Simulation summary

AuInSb(1 1 0) slab in F-43m, thickness t = 7.1 Å / r²SCAN / surface formation energy: 0.35 J m-2
PdAgO₂(1 0 0) slab in C2/m, thickness t = 17.2 Å / PBEsol / surface formation energy: 1.01 J m-2